cubic Li2AgGe (Fm-3m) | GGA-PBE | net magnetization 0.00 μ_B/atom
tetragonal dizirconium silicide (I4/mcm) | r2SCAN+rVV10 | net magnetization 0.00 μ_B/atom